compound; functional; remark; rate per path of hopping along the step's foot (25 °C) [s⁻¹]; rate per path of hopping along the step's foot (100 °C) [s⁻¹]; rate per path of hopping along the step's foot (250 °C) [s⁻¹]; rate per path of hopping along the step's foot (400 °C) [s⁻¹]
Au monomer at an A step (square microfacet) on Cu(111); transition-state theory on RPBE with r2SCAN+rVV10's prefactor; the same calculation in r2SCAN+rVV10 missed its lab check on barriers; 1.4e+08; 9.5e+08; 8.7e+09; 3e+10
a single W adatom at a close-packed step of Mo(110); transition-state theory on PBEsol with r2SCAN+rVV10's prefactor; the same calculation in r2SCAN+rVV10 missed its lab check on barriers; 0.92; 290; 200000; 7.4e+06